[diffusion Monte Carlo on cohesion (with LDA's fixed nodes)] Be4 Se1 Te3 [I-42m, no. 121]: DMC cohesive energy = 3.55 eV per atom
[diffusion Monte Carlo on cohesion (with LDA's fixed nodes)] scandium selenide ScSe5 [P-1, no. 2]: DMC cohesive energy = 3.41 eV per atom
[diffusion Monte Carlo on cohesion (with LDA's fixed nodes)] B5 H9 [I4mm, no. 107]: DMC cohesive energy = 3.72 eV per atom
[diffusion Monte Carlo on cohesion (with LDA's fixed nodes)] KBPO4F [Cc]: DMC cohesive energy = 5.47 eV per atom